Simulation summary

According to r²SCAN, an In atom (bonded to 6 O; 2.52 Å from the defect) at interstitial H (charge -1; as a hydroxyl; nearest metals Zn at 2.2 Å, Zn at 2.3 Å, In at 2.5 Å, In at 2.6 Å and In at 2.7 Å) in amorphous phase of InGaZnO4 (270 K/ps quench) (remark: such values missed their lab check, which had only other elements; a learned potential made the glass; metals trap two of the electrons, and in HSE06 such forms are almost never as stable as charge +1; includes a lasting rearrangement of the glass; the sign means little, as η is near 1) has a ¹¹⁵In nuclear quadrupole coupling constant (C_Q) of -101 MHz and an EFG asymmetry parameter η of 0.90.